With HSE06+D3(BJ), we obtain for As2Se3 (Pnma) (lattice fixed to that of As2S3) a calculated energy band gap of 0.9 eV. In the lab, unstrained As2Se3 (amorphous) shows an optical gap of 1.76 eV (300 K, liquid quenched).